Computed values

- β-silicon nitride, Y substituting for Si, net spin moment: 1 μB for charge 0, 0 μB for charge -1: r²SCAN (remark: this method missed its lab check) acceptor ionization energy (0/-) 0.20 eV, transition level ε(0/-) measured down from the CBM 4.79 eV
- gas-phase dissociative ionization e⁻ + AlH2(NMe3) → AlH(NMe3)⁺ + H + 2 e⁻: PBE0-D3(BJ)//ωB97X-D3(BJ) (remark: not checked against measurements) thermodynamic threshold energy at 0 K 8.65 eV
- SiO2 with an amorphous structure, reaction Si-O + HF → Si-F + H-O of one molecule with one Si-O bond, one representative site, d(Si–O) = 1.62 Å, ∠Si–O–Si = 128°, attacked Si bound to 4 O, leaving O to 2 Si: transition-state theory on r2SCAN+rVV10 (remark: not checked against measurements; a learned potential made the glass; may be several orders of magnitude too high; no tunnelling or back reaction) base-10 logarithm of the unimolecular rate constant in s⁻¹ for reaction of the pre-reactive complex at 25 °C -8.0, common logarithm of the rate per bond in s⁻¹ at sorption equilibrium with 1 bar of gas at 25 °C -8.8
- gas-phase dissociative electron attachment e⁻ + MoOCl(NMe2) → MoCl(NMe2)⁻ + O: CCSD(T)//ωB97X-D3(BJ) (remark: not checked against measurements; a large triples correction; a ground state's spin is unsure) thermodynamic threshold energy at 0 K 5.54 eV